Calculated properties

| Formula | Symmetry | Functional | Result |
|---|---|---|---|
| La6Ir2Pt(10-12) | P-31m, #162 | r²SCAN | specific surface energy 0.8 J m⁻² |
| LaNi4In6 | I-42m | r²SCAN | theoretical density 8.20 g/cm³; energy above the convex hull of competing phases 2 meV/atom; cohesive energy (E_coh) 3.70 eV atom⁻¹; density of states at the Fermi level 0.32 per eV per atom |